Q: What does PBEsol give for tetragonal Ga3InN4 in P-4m2 (+1.5% uniaxial strain along [100])?
A: The strain energy per atom is 1.822 meV atom⁻¹ and the tension-positive uniaxial stress is 3.440 GPa.

Task: estimate the rev-vdW-DF2 result for GeS in P3m1 (+2% biaxial strain in the (0001) plane).
Answer: strain energy per atom 4.203 meV atom⁻¹ and direction-averaged in-plane stress σip (positive for tension) 1.410 GPa

Q: What does PET-OMAD-S+D3(BJ) (machine-learned potential) give for trigonal Zn2MgO3 in P3m1 (+3% biaxial strain in the (0001) plane)?
A: The strain energy per atom is 15.48 meV atom⁻¹ and the direction-averaged in-plane stress σip (positive for tension) is 7.048 GPa.

Task: estimate the r²SCAN result for monoclinic VLiF6 in C2/m (-2.4% uniaxial strain along [001]).
Answer: strain energy per atom 0.704 meV atom⁻¹ and tension-positive uniaxial stress -0.761 GPa

Task: estimate the r²SCAN result for rhombohedral HgMgO2 in R-3m (+2.4% uniaxial strain along [0001], other dimensions held).
Answer: strain energy per atom 9.821 meV atom⁻¹ and tension-positive uniaxial stress 9.986 GPa

Q: What does PET-OMat-S (machine-learned potential) give for hexagonal AlMoB4 in P6/mmm (-2.4% uniaxial strain along [1-100], other dimensions held)?
A: The strain energy per atom is 9.743 meV atom⁻¹ and the tension-positive uniaxial stress is -15.83 GPa.

Task: estimate the PET-MAD-S 1.6 (machine-learned potential) result for rhombohedral Al4GaAsSb4 in R3m (-3% biaxial strain in the (0001) plane).
Answer: strain energy per atom 18.85 meV atom⁻¹ and direction-averaged in-plane stress σip (positive for tension) -3.707 GPa

Q: What does PBEsol give for tetragonal SnAl2Se in I-42d (+1% biaxial strain in the (110) plane)?
A: The strain energy per atom is 1.676 meV atom⁻¹ and the direction-averaged in-plane stress σip (positive for tension) is 0.999 GPa.

Q: What does MACE-MPA-0 (machine-learned potential) give for trigonal WTa2SiC4 in P3m1 (-1.6% biaxial strain in the (0001) plane)?
A: The strain energy per atom is 4.776 meV atom⁻¹ and the direction-averaged in-plane stress σip (positive for tension) is -3.906 GPa.

Task: estimate the r²SCAN result for cubic CdSe in F-43m (-3% uniaxial strain along [110]).
Answer: strain energy per atom 3.662 meV atom⁻¹ and tension-positive uniaxial stress -1.357 GPa

Task: estimate the SOGGA result for rhombohedral Ga3In2P4Sb in R3m (+1.6% biaxial strain in the (0001) plane).
Answer: strain energy per atom 5.189 meV atom⁻¹ and direction-averaged in-plane stress σip (positive for tension) 2.239 GPa

Task: estimate the MACE-MPA-0+D3(BJ) (machine-learned potential) result for orthorhombic Ga3NP2 in Imm2 (-0.8% biaxial strain in the (001) plane).
Answer: strain energy per atom 0.706 meV atom⁻¹ and direction-averaged in-plane stress σip (positive for tension) -0.848 GPa